{"compound": "MnFeCo6Ga4", "space_group": "#65", "system": "1 + 1 superlattice", "method": "GGA-PBEsol", "average distance between Fe and its 14 nearest neighbours [Å]": 2.609}
{"compound": "Mo2Fe3Co2Ni3", "space_group": "#7", "system": "2 + 2 superlattice", "method": "GGA-PBEsol", "average distance between Fe and its 14 nearest neighbours [Å]": 2.667, "average distance between Ni and its 14 nearest neighbours [Å]": 2.663}